Computed values

Compound	System	Theory	Remark	Result
zincblende BP	lanthanum substituting for boron (La_B), 1×10²⁰ cm⁻³ neutral defects, La displaced from the lattice site after relaxation	PBEsol (partly with r2SCAN force constants) + T-matrix and Boltzmann transport	the same calculation in r2SCAN missed its lab check; from a small supercell, whose images affect the defect strongly; the force constants are rough	mean phonon-defect scattering rate from the force-constant change alone (1.5 THz) 0.51 ns⁻¹; mean phonon-defect scattering rate from the force-constant change alone (2 THz) 2.5 ns⁻¹; mean phonon-defect scattering rate from the force-constant change alone (3 THz) 260 ns⁻¹; mean phonon-defect scattering rate from the force-constant change alone (4 THz) 99 ns⁻¹; mean phonon-defect scattering rate from the force-constant change alone (6 THz) 140 ns⁻¹; mean phonon-defect scattering rate from the force-constant change alone (8 THz) 140 ns⁻¹
bare monoclinic ZrO2(-111)	surface Zr atom (bonded to 6 O, and to O of the adsorbate; 1.1 Å below the adsorbate-free surface's top heavy atom; one of 2 alike) beside the adsorbed product of the step MoO2Cl2 → MoO2Cl* + Cl*, coverage 0.75 per nm²	HSE06 ΔSCF on r2SCAN+rVV10 geometries	its lab check passed, but had no case like this; the product may have lower forms; less sure for a transition metal in a compound	core-level Zr 3d5/2 binding-energy shift (relative to the substrate's own line) -0.08 eV
reaction MoOCl4* + SiH3* → MoOCl3* + SiH3Cl* on Mo/Si-terminated tetragonal MoSi2(110)	-	r2SCAN+rVV10//rev-vdW-DF2	the same calculation in rev-vdW-DF2 missed its lab check; the barrier may be too low, as DFT didn't follow the whole path	activation barrier from the separately adsorbed reactants 0.28 eV
neutral complex [Cd(C3H2O4)(H2O)6] in water	distorted capped trigonal prismatic, singlet, ligand bound by 1 carboxyl O; ligand, in any protonation state: malonate	ωB97M-V/SMD//B3LYP-D4 with no outer waters	-	HOMO energy -9.690 eV; LUMO energy (may be a diffuse state) 0.418 eV; continuum solvation energy -303.7 kJ/mol; dipole moment 27.72 D